Ag2SO4(001)/ZrS2(0001) stack by r²SCAN+rVV10 => W_sep 0.30 J/m², minimum interfacial distance 2.56 angstrom, interface dipole (ID) 1.04 eV
BaPdS2(110)/CuGaSe2(101) stack by r²SCAN+rVV10 => W_sep 0.57 J/m², minimum interfacial distance 2.20 angstrom, interface dipole (ID) -1.30 eV